formula, symmetry, case, method, remark, result
SrNbSbO6, #8, lattice parameters set to BaNbSbO6 values, DD-r²SCANH, -, calculated smallest direct gap 5.921 eV
Sr3Ca3GeS8, #166, -, PBEsol, doubtful, static dielectric constant 12.3
RbK4AgO2Te, #123, -, r²SCAN, -, density 3.056 g/cm³; mean distance to the nearest neighbour 2.586 Å; lattice constant a 5.377 Å; lattice constant c 9.573 Å; mean distance from Rb to its 2 nearest neighbours 2.779 Å; mean distance from K to its 2 nearest neighbours 2.706 Å
La2AuGe, #225, -, PBEsol, -, formation energy -0.74 eV/atom
Mg2SeTe, P3m1, -, vdW-DF3-opt2, without LO-TO splitting, highest zone-center phonon 291 cm-1
Zr2Co, #140, -, r²SCAN, without LO-TO splitting, highest zone-center phonon 207 cm-1
CaZn2O3, #71, -, r²SCAN, -, electron effective mass 0.31 m_e
In5GaSb6, P-4m2, -, PET-MAD-S 1.6 (machine-learned potential), -, bulk modulus 44 GPa